LDA predicts that MgCdSeS in #109 (remark: doubtful) has an electron effective mass of 0.25 m_e.
r2SCAN predicts that FrTlI2 in R-3m has a highest zone-centre vibration of the computed cell of 66.49 cm⁻¹.
MACE-MPA-0 (machine-learned potential) gives TaRh3 in #194 a formation energy of -0.6 eV/atom.
MVS predicts that Sr2Y2CuAgSe6 in #38 has a hole mass (harmonic mean over directions) of 0.680 m_e.
MACE-MPA-0 (machine-learned potential) predicts that TiPtGa in #194 (remark: without LO-TO splitting) has a highest zone-center phonon of 224 cm-1.
r2SCAN predicts that Cs2AuF in R-3m has a density of 5.623 g/cm³, a mean distance to the nearest neighbour of 3.188 Å, a lattice constant a of 4.532 Å, a lattice constant c of 24.00 Å and a mean distance from the Cs site to its 3 nearest neighbours of 3.068 Å.
HSE06 gives Zr2Tl in I4/mmm a density of states within about 0.2 eV of the Fermi level of 0.512 states/eV per atom, a mean Fermi velocity of 4.632 10⁵ m/s, an elastic constant C11 of 89.35 GPa, an elastic constant C12 of 152.1 GPa, an elastic constant C13 of 91.38 GPa and an elastic constant C33 of 116.3 GPa.
RPA@r2SCAN predicts that CsIrS2 in #164 has a formation energy of -0.8 eV/atom.
r2SCAN predicts that TaW2Ti in #44 has a volume of 16 Å³/atom.
PET-OMAD-S (machine-learned potential) gives Mg2SeTe in #156 a shear modulus (Hill average) of 11.37 GPa, a Young's modulus (Hill average) of 31.08 GPa, an elastic constant C11 of 55.52 GPa, an elastic constant C12 of 34.04 GPa, an elastic constant C13 of 28.26 GPa and an elastic constant C33 of 57.97 GPa.
r2SCAN predicts that GaAl5P6 in #115 has a volume of 20 Å³/atom.
PBEsol gives Ta2CrMn2Co in #12 a volume of 13 Å³/atom.
HSE06 predicts that Ba2Mg2TeSe3 in #6 (remark: doubtful: it includes the strain energy of another functional's geometry) has an energy of mixing from BaMgTe2 and BaMgSe2 in the R3m structure of 9.501 meV/atom.
r2SCAN predicts that HfTiTe4 in I-4m2 has a calculated band gap of 0.0 eV.
SevenNet-l3i5 (machine-learned potential) gives SrHfPt2 in #123 a formation energy of -1.0 eV/atom.
r2SCAN+D3(BJ) gives In3AlP2As2 in #38 (+0.5% uniaxial deformation along [001]) a volume of 25 Å³/atom.